(CH3)2NNH2 adsorbed on the N termination of epsilon-TaN(10-11); rev-vdW-DF2; minimum adsorbate–surface N–Ta distance 2.31 angstrom; internal C-N bond length of the adsorbate 1.48 angstrom; internal N-N bond length of the adsorbate 1.46 angstrom